Simulation summary

When the (11$\bar{2}$0) surface plane of hexagonal Ni$_5$Pd (No. 187) (6.3 Å thin film) is calculated with PBEsol, the electron work function is 4.71 eV.

When the (101) surface of Y8InSe4 (I4/m) (7.5 Å film) is calculated with HSE06, the electron work function is 2.94 eV.

When a (0001)-oriented film of Zn$_2$Co$_3$Ge$_2$ (thickness: approx. 13 Å, indexing: ordered cell, substitution: Cd for outermost Zn) is calculated with LDA, the electron work function is 3.80 eV.

We ran r²SCAN on the (110) surface of Mo2RuCu (P4mm) (4.5 Å film) and found that its electron work function is 4.61 eV.

When the (100) surface of HfIr2In (I4/mmm) (4.3 Å film) is calculated with HSE06, the electron work function is 4.25 eV.

We ran PBEsol on a (001)-oriented film of InPt$_3$Rh (approximately 8 Å in thickness, {110}-oriented in the parent tetragonal frame, aluminum in place of the outermost indium) and found that its electron work function is 5.28 eV.

When the (110) surface of Co2AlSi (Fm-3m) (7.9 Å film) is calculated with LDA, the electron work function is 5.08 eV.

We ran PBEsol on the (110) surface plane of tetragonal AuRhNb (No. 107) (9.5 Å thin film) and found that its electron work function is 4.92 eV.

When the (010) surface plane of orthorhombic AuRbCsP (No. 40) (19.0 Å thin film) is calculated with MS-B86bl, the electron work function is 1.86 eV.

We ran HSE06 on the (110) surface plane of orthorhombic Cu$_7$Ag$_3$ (No. 47) (8.1 Å thin film) (remark: doubtful: the cells may differ in a second way, such as a distortion that only some of them made, so their differences needn't come from the stated change) and found that its electron work function is 4.45 eV.

We ran r²SCAN on the (100) surface plane of orthorhombic Ru$_2$LaGeN (No. 63) (3.9 Å thin film) and found that its electron work function is 3.81 eV.

We ran HSE06 on the (101) surface plane of tetragonal CuSr$_2$ (No. 140) (7.7 Å thin film) and found that its electron work function is 2.48 eV.